DFT results

Crystal  Case  Functional  Remark  Bond dissociation energy at 0 K [eV]
AsH2(NCO) → AsH(NCO) + H (gas phase)  -  CCSD(T)//ωB97X-D3(BJ)  not checked against measurements  2.94
gas-phase dissociation Si(CH2Ph)F3 → Si(CH2Ph)F2 + F  -  r²SCAN-D4//ωB97X-D3(BJ)  not checked against measurements  6.84
unimolecular gas-phase decomposition of Ru(C2H4) to Ru + C2H4  -  PBE0-D3(BJ)//ωB97X-D3(BJ)  not checked against measurements; an atom's spin-orbit lowering may be too small  1.55
gas-phase dissociation WF6(NHMe2) → WF6 + HNMe2  -  r²SCAN-D4//ωB97X-D3(BJ)  not checked against measurements  0.68
gas-phase dissociation AlMe2F → AlMe2 + F  -  r²SCAN-D4//ωB97X-D3(BJ)  not checked against measurements  6.79
the gas-phase dissociation RuCpEt(CO) → RuCpEt + CO  -  r²SCAN-D4//ωB97X-D3(BJ)  not checked against measurements  2.58
gas-phase dissociation 4-FC6H4NH2 → C6H5FN (SMILES [NH]c1ccc(F)cc1) + H  parent molecule: 4-fluoroaniline  CCSD(T)//ωB97X-D3(BJ)  not checked against measurements  3.84
gas-phase dissociation SiH2(iPr) → SiH(iPr) + H  -  ωB97M-V//ωB97X-D3(BJ)  not checked against measurements  2.72
gas-phase dissociation nHexNH2 → CH3CH2CH2CH2CH2 + CH2NH2  parent molecule: hexylamine  PBE0-D3(BJ)//ωB97X-D3(BJ)  not checked against measurements  3.31
the gas-phase dissociation TaCl(OH) → Ta(OH) + Cl  -  r²SCAN-D4//ωB97X-D3(BJ)  not checked against measurements; a ground state's spin is unsure  5.55
the gas-phase dissociation NbO(OMe)3 → NbO(OMe)2 + OCH3  -  PBE0-D3(BJ)//ωB97X-D3(BJ)  not checked against measurements  4.44
gas-phase dissociation WF5(NHtBu) → WF5 + NHtBu  -  r²SCAN-D4//ωB97X-D3(BJ)  not checked against measurements  3.42
MnCl(CO)4 → Mn(CO)4 + Cl (gas phase)  -  r²SCAN-D4//ωB97X-D3(BJ)  not checked against measurements; a ground state's spin is unsure  3.80
gas-phase dissociation SiH2(SMe2) → SiH(SMe2) + H  -  PBE0-D3(BJ)//ωB97X-D3(BJ)  not checked against measurements  3.09
gas-phase dissociation IrCp(CO)(py) → IrCp(CO) + pyridine  py: pyridine  r²SCAN-D4//ωB97X-D3(BJ)  not checked against measurements; a ground state's spin is unsure  1.85
gas-phase dissociation GaH(OMe)2 → GaH(OMe) + OCH3  -  ωB97M-V//ωB97X-D3(BJ)  not checked against measurements  3.80
SnO(OH)2 → Sn(OH)2 + O (gas phase)  -  CCSD(T)//ωB97X-D3(BJ)  not checked against measurements  2.49
gas-phase dissociation AlH3(NMe3) → AlH2(NMe3) + H  -  PBE0-D3(BJ)//ωB97X-D3(BJ)  not checked against measurements  3.55
gas-phase dissociation Rh(MeCp)(CO)2 → Rh(CO)2 + MeCp  -  PBE0-D3(BJ)//ωB97X-D3(BJ)  not checked against measurements  3.64
the gas-phase dissociation HfCl3(NEtMe) → HfCl3 + NEtMe  -  PBE0-D3(BJ)//ωB97X-D3(BJ)  not checked against measurements  4.11
gas-phase dissociation PHMe2 → PHMe + CH3  -  ωB97M-V//ωB97X-D3(BJ)  not checked against measurements  3.11
gas-phase dissociation ZrCl4(OMe2) → ZrCl4 + Me2O  -  ωB97M-V//ωB97X-D3(BJ)  not checked against measurements  0.77
NbOF → NbF + O (gas phase)  -  PBE0-D3(BJ)//ωB97X-D3(BJ)  not checked against measurements  7.26
the gas-phase dissociation S(O)H → SO + H  -  CCSD(T)//ωB97X-D3(BJ)  not checked against measurements  2.45